## orthorhombic NiCuC<sub>4</sub>N<sub>4</sub> (Cmcm, orthorhombic)
BEEF-vdW results
remark: doubtful: it relaxed to a cell whose proportions differ from the given one's by over 8%
magnetic moment: 0.10 μB/atom

## tetragonal ZrAgGa<sub>2</sub> (P4/mmm, tetragonal), pressurized to 6 GPa
HSE06 hybrid DFT results
lowest optical phonon at the zone centre (negative if imaginary): 103.2 cm⁻¹

## cubic Sc<sub>2</sub>RuAl (Fm-3m, cubic)
TPSS results
formation energy: -0.50 eV/atom

## trigonal HfTi<sub>5</sub>C<sub>3</sub> (P31m, trigonal)
DFT-LDA results
remark: doubtful: it includes the strain energy of another functional's geometry
formation energy: -0.65 eV/atom